Simulation summary

We ran PBEsol + defect scattering theory on a nearest-neighbor V_Hf–N_i pair in HfAl in Cmcm (remark: not checked against measurements; only metastable, as the same atoms are lower as a pair) and found that its residual resistivity in the dilute limit (averaged over directions) is 51.2 μΩ cm per at.%.
We ran PBEsol + defect scattering theory on C at a vacancy of Pt near Pt on Si's site in PtSi in Pnma (remark: not checked against measurements; the crystal distorts easily, so it may depend on the cell; may depend on the cell's size) and found that its residual resistivity in the dilute limit (averaged over directions) is 63.3 μΩ cm per at.%, its residual resistivity in the dilute limit (along a) is 53.4 μΩ cm per at.%, its residual resistivity in the dilute limit (along b) is 53.9 μΩ cm per at.% and its residual resistivity in the dilute limit (along c) is 82.6 μΩ cm per at.%.
We ran r2SCAN + defect scattering theory on a nearest-neighbor V_Mo–O_i pair in Al5Mo in R-3c (remark: not checked against measurements) and found that its residual resistivity in the dilute limit (averaged over directions) is 104 μΩ cm per at.%, its residual resistivity in the dilute limit (along a) is 113 μΩ cm per at.% and its residual resistivity in the dilute limit (along c) is 87.0 μΩ cm per at.%.
We ran RPBE + defect scattering theory on a nearest-neighbor V_Ti–O_i pair in Al3Ti in I4/mmm (D0₂₂ phase) (remark: not checked against measurements) and found that its residual resistivity in the dilute limit (averaged over directions) is 40.3 μΩ cm per at.%.